Crystal	System	Functional	Remark	²⁹Si principal hyperfine coupling constant (smallest in magnitude) [MHz]	Intermediate-magnitude principal value of the ²⁹Si hyperfine tensor [MHz]	Silicon-29 hyperfine interaction along the principal axis of strongest coupling [MHz]
Si-I	interstitial W atom, charge +1, spin 1/2, about C3v symmetry, nucleus: Si with 4 Si at 2.35 to 2.36 Å, 6.09 Å from the atom with the most spin, mean of 6 alike	HSE	sensitive to the k-mesh; the isotropic part lacks core polarization	-3.78	-3.86	-5.48